[DFT-PBEsol] cubic Li2Eu in #227: density ρ = 3.455 g/cm3, average nearest-neighbor distance = 3.218 Å, lattice parameter along the a axis = 8.607 Å, average distance from the Eu site to its 16 nearest neighbors = 3.608 Å
[DFT-PBEsol] SiGe in P63/mmc: density ρ = 4.755 g/cm3, average nearest-neighbor distance = 2.601 Å, lattice parameter along the a axis = 3.713 Å, cell parameter along the c axis = 5.893 Å, closest interatomic contact involving silicon = 2.601 Å
[DFT-PBEsol] SrZrO3 in R3m: density ρ = 5.312 g/cm3, average nearest-neighbor distance = 2.162 Å, lattice parameter along the a axis = 5.835 Å, cell parameter along the c axis = 7.216 Å, average distance from the Zr site to its 6 nearest neighbors = 2.074 Å [observed: SrZrO3 (Pnma): density = 5.48 g/cm³]
[rev-vdW-DF2] trigonal CdSiAsI in #156: density ρ = 4.527 g/cm3, average nearest-neighbor distance = 2.643 Å, lattice parameter along the a axis = 4.581 Å, cell parameter along the c axis = 13.82 Å, average distance from the I site to its 3 nearest neighbors = 2.914 Å